First-principles data

With HSE06 on r²SCAN geometries, we obtain for an O atom (bonded to 2 In and 2 Zn; 3.62 Å from the defect) at interstitial H (charge -1; as a hydroxyl; nearest metals Zn at 2.6 Å, In at 2.8 Å, In at 2.8 Å, Zn at 2.9 Å and Zn at 3.1 Å) in InGaZnO₄ (amorphous, low density, 4.75 g/cm³) (remark: such values missed their lab check; a learned potential made the glass; it may ionize in a larger cell; metals trap two of the electrons, and in HSE06 such forms are almost never as stable as charge +1) a ¹⁷O quadrupolar coupling constant C_Q of 3.74 MHz.